DFT results

According to ωB97X-D3(BJ), gaseous IrCl(CO)2⁺ (doublet, cation of: dicarbonylchloroiridium) has a lowest integrated Hirshfeld spin density on a single carbonyl ligand of 0.00 and a maximum Hirshfeld spin on an individual carbonyl ligand of 0.03.
At the ωB97X-D3(BJ) level, gaseous Ru(C2Me2)(CO)4⁺ (doublet, cation of: (2-butyne)tetracarbonylruthenium) shows a lowest integrated Hirshfeld spin density on a single carbonyl ligand of 0.06 and a maximum Hirshfeld spin on an individual carbonyl ligand of 0.08.
According to ωB97X-D3(BJ), gaseous MnH(CO)4⁻ (doublet, anion of: tetracarbonylhydridomanganese) has a lowest integrated Hirshfeld spin density on a single carbonyl ligand of 0.00 and a maximum Hirshfeld spin on an individual carbonyl ligand of 0.16.
According to ωB97X-D3(BJ), gaseous RhF(CO)3⁺ (doublet, cation of: tricarbonylfluororhodium) has a lowest integrated Hirshfeld spin density on a single carbonyl ligand of 0.00 and a maximum Hirshfeld spin on an individual carbonyl ligand of 0.01.
At the ωB97X-D3(BJ) level, gaseous MoBr(CO)4 (name: bromotetracarbonylmolybdenum) shows a lowest integrated Hirshfeld spin density on a single carbonyl ligand of 0.01 and a maximum Hirshfeld spin on an individual carbonyl ligand of 0.12.
According to ωB97X-D3(BJ), gaseous RhF(CO)2⁺ (doublet, cation of: dicarbonylfluororhodium) has a lowest integrated Hirshfeld spin density on a single carbonyl ligand of 0.00 and a maximum Hirshfeld spin on an individual carbonyl ligand of 0.03.
At the ωB97X-D3(BJ) level, gaseous Co(SiCl3)(CO)4⁻ (doublet, anion of: tetracarbonyl(trichlorosilyl)cobalt) shows a lowest integrated Hirshfeld spin density on a single carbonyl ligand of 0.00 and a maximum Hirshfeld spin on an individual carbonyl ligand of 0.34.
At the ωB97X-D3(BJ) level, gaseous MnMe(CO)4⁺ (quartet, cation of: tetracarbonyl(methyl)manganese) (remark: a ground state's spin is unsure) shows a lowest integrated Hirshfeld spin density on a single carbonyl ligand of 0.00 and a maximum Hirshfeld spin on an individual carbonyl ligand of 0.06.
At the ωB97X-D3(BJ) level, gaseous MnMe(CO)4⁻ (doublet, anion of: tetracarbonyl(methyl)manganese) shows a lowest integrated Hirshfeld spin density on a single carbonyl ligand of 0.00 and a maximum Hirshfeld spin on an individual carbonyl ligand of 0.14.
According to ωB97X-D3(BJ), gaseous RuCl(CO)3 (name: tricarbonylchlororuthenium) has a lowest integrated Hirshfeld spin density on a single carbonyl ligand of 0.00 and a maximum Hirshfeld spin on an individual carbonyl ligand of 0.01.
At the ωB97X-D3(BJ) level, gaseous Ni(C2H4)(CO)3⁺ (doublet, cation of: tricarbonyl(ethylene)nickel) shows a lowest integrated Hirshfeld spin density on a single carbonyl ligand of 0.00 and a maximum Hirshfeld spin on an individual carbonyl ligand of 0.03.
According to ωB97X-D3(BJ), gaseous MoCl(CO)5 (name: pentacarbonylchloromolybdenum) has a lowest integrated Hirshfeld spin density on a single carbonyl ligand of 0.03 and a maximum Hirshfeld spin on an individual carbonyl ligand of 0.14.
According to ωB97X-D3(BJ), gaseous RuH(CO)3 (name: tricarbonylhydridoruthenium) has a lowest integrated Hirshfeld spin density on a single carbonyl ligand of 0.00 and a maximum Hirshfeld spin on an individual carbonyl ligand of 0.01.
At the ωB97X-D3(BJ) level, gaseous Mo(PhEt)(CO)3⁻ (doublet, anion of: tricarbonyl(ethylbenzene)molybdenum) shows a lowest integrated Hirshfeld spin density on a single carbonyl ligand of 0.01 and a maximum Hirshfeld spin on an individual carbonyl ligand of 0.03.
According to ωB97X-D3(BJ), gaseous Mo(C2Me2)(CO)4⁺ (doublet, cation of: (2-butyne)tetracarbonylmolybdenum) has a lowest integrated Hirshfeld spin density on a single carbonyl ligand of 0.03 and a maximum Hirshfeld spin on an individual carbonyl ligand of 0.15.
According to ωB97X-D3(BJ), gaseous CoF(CO)3⁻ (doublet, anion of: tricarbonylfluorocobalt) has a lowest integrated Hirshfeld spin density on a single carbonyl ligand of -0.08 and a maximum Hirshfeld spin on an individual carbonyl ligand of -0.03.
At the ωB97X-D3(BJ) level, gaseous IrF(CO)2⁻ (doublet, anion of: dicarbonylfluoroiridium) shows a lowest integrated Hirshfeld spin density on a single carbonyl ligand of 0.19 and a maximum Hirshfeld spin on an individual carbonyl ligand of 0.20.
At the ωB97X-D3(BJ) level, gaseous IrI(CO)2⁻ (doublet, anion of: dicarbonyliodoiridium) shows a lowest integrated Hirshfeld spin density on a single carbonyl ligand of 0.15 and a maximum Hirshfeld spin on an individual carbonyl ligand of 0.18.
According to ωB97X-D3(BJ), gaseous Co(SiCl3)(CO)2⁺ (doublet, cation of: dicarbonyl(trichlorosilyl)cobalt) has a lowest integrated Hirshfeld spin density on a single carbonyl ligand of -0.04 and a maximum Hirshfeld spin on an individual carbonyl ligand of 0.00.
At the ωB97X-D3(BJ) level, gaseous Ni(vtms)(CO)2⁻ (doublet, anion of: dicarbonyl(vinyltrimethylsilane)nickel) shows a lowest integrated Hirshfeld spin density on a single carbonyl ligand of 0.30 and a maximum Hirshfeld spin on an individual carbonyl ligand of 0.34.